Compound  Symmetry  Case  Functional  Remark  Result  expt.
La-substituted wurtzite Al0.67Sc0.33N (8.33% cation-site substitution)  -  (0001) film at +1% biaxial strain, one quasi-random Al28Sc16La4N48 cell, lowest unconstrained path found for polarization reversal in 48 formula units  r²SCAN+rVV10  not checked against measurements  switching barrier 58.8 meV per formula unit  -
isolated K atom on suspended pristine bilayer SiO2 (hexagonal)  -  -  r²SCAN+rVV10  not checked against measurements  barrier to pass through the sheet from where it lands 1.08 eV  -
intermediate in the aqueous cleavage of the Si-O bond of SiH(OH)2-OSiH3 (a cluster model of hydrogen silsesquioxane) by HF2⁻  -  3 further explicit waters, etchant at 1 mol/L, associative path; at this point: adduct  ωB97M-V/SMD//B3LYP-D4  -  Si-O Wiberg bond order (bond to the leaving group) 0.52; intrinsic atomic orbital charge on the central Si 1.68 e; intrinsic atomic orbital charge on the leaving O -1.02 e; Si-F Wiberg bond order (new bond) 0.46  -
OH-terminated amorphous InGaZnO4 (6.9 OH nm⁻²)  -  surface Ga atom (bonded to 4 O, and to N of the adsorbate; 1.0 Å below the adsorbate-free surface's top heavy atom) beside intact adsorbed SiH3(NMe2), coverage 0.86 per nm²  PBEsol ΔSCF on r²SCAN+rVV10 geometries  its lab check passed, but had no case like this; one small patch, and a learned potential made the glass; the surface is metastable, as it has a lower form; partly dissociated, with a bond stretched by over 18%  core-level Ga 2p3/2 binding-energy shift (relative to the substrate's own line) 0.22 eV  -
dehydrated amorphous SiO2 surface exposing strained silicon atoms and bearing 1.4 free OH groups per square nanometer  -  C atom (bonded to 3 H and N; C-N 1.50 Å) of intact adsorbed Hf(NEtMe)4, coverage 0.69 per nm²  r²SCAN on r²SCAN+rVV10 geometries  one small patch, and a learned potential made the glass; the surface is metastable, as it has a lower form; at best metastable, as a reacted form is lower  Bader charge of C (ground state) 0.21 e; Bader charge of C (with the core hole, counting its charge) -0.83 e; adsorbate's gain of Bader electrons with the core hole (which overstates the charge transfer) 0.11  -
p(2×1)-O/Mo(110) (0.5 ML, threefold hollow)  -  C atom (bonded to 2 H, C and Al; C-C 1.53 Å, C-Al 2.03 Å) of intact adsorbed AlEt3, coverage 0.89 per nm²  r²SCAN+rVV10  at best metastable, as a reacted form is lower  shortest bond length C-H 1.10 Å; longest bond length C-H 1.12 Å; height above the adsorbate-free surface's top heavy atom 1.6 Å  -
In-Ga-Zn oxide (amorphous, 1:3:2 metal atomic ratio)  -  O atom (bonded to 1 In, 2 Ga and 1 Zn; 3.83 Å from the defect) at an O vacancy holding one H (charge -1; as H on metal; the missing O was bonded to 1 Ga and 3 Zn; nearest metals Ga at 1.6 Å, Zn at 1.6 Å, Ga at 2.0 Å, Ga at 3.2 Å and Ga at 3.3 Å)  LAK on r²SCAN geometries  such values missed their lab check; a learned potential made the glass; it may ionize in a larger cell; metals trap two of the electrons, and in HSE06 such forms are almost never as stable as charge +1  quadrupole coupling C_Q of ¹⁷O 3.52 MHz  -
isolated neutral Mn–Co diatomic system  -  lowest electronic state found, relative to the separate atoms  scalar-relativistic Hartree-Fock  not checked against measurements  interaction energy (0.6 Å apart) 568.0 eV; interaction energy (0.7 Å apart) 310.7 eV; interaction energy (0.8 Å apart) 181.9 eV; interaction energy (0.9 Å apart) 111.1 eV; interaction energy (1 Å apart) 69.64 eV; interaction energy (1.1 Å apart) 45.79 eV  -
the aqueous equilibrium [PdCl3(H2O)]⁻ ⇌ [PdCl3(OH)]²⁻ + H⁺  -  -  ωB97M-V/SMD//B3LYP-D4 with no outer waters and a literature proton hydration energy  this method missed its lab check; the method's mean absolute error on like measurements is 4.1 log units  pKa at 25 °C 9.8; standard Gibbs energy of reaction at 25 °C 56.1 kJ/mol  -
Heusler YPd2Pb  Fm-3m  r2SCAN structure  LAK + Boltzmann transport with a constant mean free path  not checked against measurements; the lattice has imaginary phonons at 295 K in one or more functionals  transverse orbital magnetoresistance Δρ/ρ (averaged over three axes, with field times mean free path at 100 T nm) 1.7 %; transverse orbital magnetoresistance Δρ/ρ (averaged over three axes, with field times mean free path at 1000 T nm) 42 %; longitudinal orbital magnetoresistance Δρ/ρ (averaged over three axes, with field times mean free path at 100 T nm) 1.4 %; longitudinal orbital magnetoresistance Δρ/ρ (averaged over three axes, with field times mean free path at 1000 T nm) 29 %  -
amorphous sp²-bonded BN  -  one Ar atom, at one cell's lowest site, centred 2.79 Å from the nearest atom of the undisturbed glass, closest contact Ar to N 2.97 Å  r²SCAN+rVV10  not checked against measurements; the glass is a bond-switching model  solution energy (from the free gas, negative if bound) 0.06 eV; zero-point correction to the solution energy 0.02 eV  -
a C dangling bond (backed by three Si, a C adatom over a second-layer C) near the interface of nitrided SiO2 on the polar faces of 4H-SiC  -  0.5 Å into the amorphous SiO2 from interface 1, the Si face, (0001), of 4H-SiC against nitrided SiO2, total charge 0, reaction: C• + H2 → C-H + H  HSE06  one path at one site in one model; this method missed its lab check  energy of the initial state relative to the neutral dangling bond alone and H2 in the gas 0.05 eV; energy of the transition state relative to the neutral dangling bond alone and H2 in the gas 0.37 eV; energy of the final state relative to the neutral dangling bond alone and H2 in the gas -0.06 eV; reaction energy from separated reactants to separated products -0.10 eV  -
wurtzite GaN  P63mc  O on N's site next to a vacancy of Ga, charge +1, spin 3/2, about Cs symmetry, nucleus: Ga with 4 N at 1.93 to 1.94 Å, 1.94 Å from the atom with the most spin, mean of 2 alike  DD-PBE0 on HSE06 geometries  a state with opposed spins is lower; the ground state is unsure; the isotropic part lacks core polarization  isotropic ⁶⁹Ga hyperfine coupling a -31.8 MHz; axial ⁶⁹Ga hyperfine coupling b (A∥ = a + 2b) 1.07 MHz  -
gaseous InCl2(NSi2H6)  -  NSi2H6: disilylamido  PBE0-D3(BJ)  -  dipole moment 1.41 D; HOMO energy -7.99 eV; calculated HOMO-LUMO gap 5.52 eV; zero-point energy 153.1 kJ/mol; standard entropy at 298 K 452 J/(mol K); harmonic wavenumber of the strongest infrared band 935 cm-1  -
BaAlGeF  P4/nmm  r2SCAN structure  HSE06 + Boltzmann transport with a constant mean free path  not checked against measurements; it may really have a gap in this method  transverse orbital magnetoresistance Δρ/ρ (averaged over three axes, with field times mean free path at 100 T nm) 7.5 %; transverse orbital magnetoresistance Δρ/ρ (averaged over three axes, with field times mean free path at 1000 T nm) 220 %; longitudinal orbital magnetoresistance Δρ/ρ (averaged over three axes, with field times mean free path at 100 T nm) 4.8 %; longitudinal orbital magnetoresistance Δρ/ρ (averaged over three axes, with field times mean free path at 1000 T nm) 34 %  -
TiSi2  Fddd  -  PBEsol on rescaled r²SCAN geometries  -  energy of formation -0.67 eV/atom  formation enthalpy -42.9 kcal/mol (298 K)